Simulation summary

- orthorhombic Ti5GeSi2 (Fmmm), neutral interstitial N atom (N_i), 32-atom simulation cell: TM electronic DOS in a window of about ±0.4 eV centered on the Fermi energy 0.919 states/eV per atom
- rhombohedral NiTaSi (R-3m): MACE-MPA-0 (machine-learned potential) lowest zone-center optical phonon frequency (negative if imaginary) 72.67 cm-1
- tetragonal In5TiSc4 (P4/mmm), (101)-oriented surface, 9.3-Å-thick slab: r2SCAN+rVV10 (remark: doubtful) work function Φ 3.74 eV
- tetragonal ZnMg5 (P4/mmm), neutral interstitial H atom (H_i), 54-atom simulation cell: LDA electronic DOS in a window of about ±0.4 eV centered on the Fermi energy 0.394 states/eV per atom
- monoclinic CuAgO2 (P2_1/c), (001)-oriented surface, 7.2-Å-thick slab: PBEsol+D3 computed band gap E_g 0.00 eV
- triclinic AlMn3Te6 (P1): PBEsol+DMFT largest screened d-shell local moment in the paramagnetic phase 3.517 μ_B, largest instantaneous d-shell moment m_inst 3.676 μ_B
- monoclinic AgSrO2 (C2/m): r2SCAN+rVV10 formation energy from the elements -1.70 eV/atom
- In3GaAl2Te6 (Cm): rev-vdW-DF2 formation energy from the elements -0.32 eV/atom